Simulation summary

According to r²SCAN+rVV10, Y8SbAs3Te4 (R-3m, No. 166) has a volume-normalised absorption cross-section of a small spherical particle in water over 400–700 nm of 10 μm²/μm³ and a volume-normalised absorption cross-section of a small spherical particle in water over 700–1350 nm of 16 μm²/μm³. According to DFT (r2SCAN), HfNb2B6 (P6/mmm, No. 191) has a volume-normalised absorption cross-section of a small spherical particle in water over 400–700 nm of 22 μm²/μm³ and a volume-normalised absorption cross-section of a small spherical particle in water over 700–1350 nm of 3.7 μm²/μm³. According to r²SCAN+rVV10, C20H20F6O4PS8 (P-1, No. 2) has a volume-normalised absorption cross-section of a small spherical particle in water over 400–700 nm of 4.6 μm²/μm³ and a volume-normalised absorption cross-section of a small spherical particle in water over 700–1350 nm of 3.1 μm²/μm³. At the DFT (r2SCAN) level, ZrNi4Au (F-43m, No. 216) shows a volume-normalised absorption cross-section of a small spherical particle in water over 400–700 nm of 16 μm²/μm³ and a volume-normalised absorption cross-section of a small spherical particle in water over 700–1350 nm of 3.3 μm²/μm³. At the DFT (r2SCAN) level, SrLaN4 (C2, No. 5) shows a volume-normalised absorption cross-section of a small spherical particle in water over 400–700 nm of 45 μm²/μm³ and a volume-normalised absorption cross-section of a small spherical particle in water over 700–1350 nm of 9.8 μm²/μm³. At the DFT (r2SCAN) level, MgIn4Sn (P-6m2, No. 187) shows a volume-normalised absorption cross-section of a small spherical particle in water over 400–700 nm of 3.2 μm²/μm³ and a volume-normalised absorption cross-section of a small spherical particle in water over 700–1350 nm of 0.84 μm²/μm³. According to DFT (r2SCAN), CeNiZn (P-62m, No. 189) has a volume-normalised absorption cross-section of a small spherical particle in water over 400–700 nm of 13 μm²/μm³ and a volume-normalised absorption cross-section of a small spherical particle in water over 700–1350 nm of 4.4 μm²/μm³. According to DFT (r2SCAN), ScMgAu2Si2 (P-6m2, No. 187) has a volume-normalised absorption cross-section of a small spherical particle in water over 400–700 nm of 10 μm²/μm³ and a volume-normalised absorption cross-section of a small spherical particle in water over 700–1350 nm of 7.6 μm²/μm³. At the DFT (r2SCAN) level, ScMn3Ge2 (P6_3/mmc, No. 194) shows a volume-normalised absorption cross-section of a small spherical particle in water over 400–700 nm of 15 μm²/μm³ and a volume-normalised absorption cross-section of a small spherical particle in water over 700–1350 nm of 5.8 μm²/μm³. According to r²SCAN+rVV10, Ca6RhPt (Amm2, No. 38) has a volume-normalised absorption cross-section of a small spherical particle in water over 400–700 nm of 38 μm²/μm³ and a volume-normalised absorption cross-section of a small spherical particle in water over 700–1350 nm of 6.6 μm²/μm³. At the DFT (r2SCAN) level, NaCrAsO (Pmma) shows a volume-normalised absorption cross-section of a small spherical particle in water over 400–700 nm of 11 μm²/μm³ and a volume-normalised absorption cross-section of a small spherical particle in water over 700–1350 nm of 6.6 μm²/μm³. According to DFT (r2SCAN), ScHfFe2 (Fm-3m, No. 225) has a volume-normalised absorption cross-section of a small spherical particle in water over 400–700 nm of 15 μm²/μm³ and a volume-normalised absorption cross-section of a small spherical particle in water over 700–1350 nm of 4.2 μm²/μm³.